Computed values

Crystal	Space group	Method	Result
tetragonal Al₅Mn₂Sc	I4/mmm	PBEsol	theoretical energy gap 0.00 eV
rhombohedral Ge₄S₃Se₄Sn₃	R3m	PET-OMat-S (machine-learned potential)	mean atomic volume 24.5 A^3/atom